r²SCAN molecular dynamics gives the recoil ejection of Cl from the surface of rearranged form of amorphous InGaZnO4 with OH, then modified (added HCl: 3.4 per nm²) (kick along the outward normal to the Cl atom, which has 1 Cl-Zn bond to the surface and is outermost, 1.16 nm² cell at 0 K) (remark: not checked against measurements; a learned potential made the glass) an outward kinetic energy of escaped chlorine (estimated, 6.663 eV recoil) of 1.41 eV.